DFT results

## NbWS4 [R3m], Se_S (site 3 of 8), 1 out of 24
GFN1-xTB (tight binding) results
electronic DOS in a window of about ±0.4 eV centered on the Fermi energy: 0.503 states/eV per atom

## TiGaAl [I4_1/amd], Nb_Ti, 1 out of 8
r2SCAN results
electronic DOS in a window of about ±0.4 eV centered on the Fermi energy: 0.429 states/eV per atom

## La4PdNi [P4/mcc], La_i^{×}, 24-atom supercell
SOGGA results
electronic DOS in a window of about ±0.4 eV centered on the Fermi energy: 1.121 states/eV per atom

## Pd8AuZn2 [C2/m]
r2SCAN results
electronic DOS in a window of about ±0.4 eV centered on the Fermi energy: 0.772 states/eV per atom

## ordered Hf0.6Zr0.4N [Cm]
optB88-vdW results
electronic DOS in a window of about ±0.4 eV centered on the Fermi energy: 0.335 states/eV per atom

## Hf3Ta2S3Se7 [P3m1]
r²SCAN+SOC results
electronic DOS in a window of about ±0.4 eV centered on the Fermi energy: 0.312 states/eV per atom

## Ir8Cu2Al5Ga [Amm2]
PBEsol results
electronic DOS in a window of about ±0.4 eV centered on the Fermi energy: 0.399 states/eV per atom
ΔH_mix relative to Ir4CuGa3 (I4/mmm) and Ir4CuAl3 (I4/mmm): 1.783 meV/atom

## YCuSi [Pmmm]
LDA results
electronic DOS in a window of about ±0.4 eV centered on the Fermi energy: 0.475 states/eV per atom